Calculated properties

At the r²SCAN on HSE06 geometries level, a La–N defect pair (La(Hf)–N(O)) in monoclinic HfO2 (P21/c) (-1 charge state, spin-1/2, at the O site with 4 Hf neighbors at an average distance of 2.20 Å, near-C1 symmetry) (remark: this charge is never the stable one) shows a total spin population on the Hf atoms of -0.01 electrons, a total spin population on the La atoms of 0.05 electrons, a total spin population on the N atoms of 0.78 electrons and a total spin population on the O atoms of 0.17 electrons.